First-principles data

Calculations on elpasolite Rb2KScF6 in Fm-3m with HSE06 yield a calculated smallest valence-to-conduction band separation at the same k-point of 8.68 eV.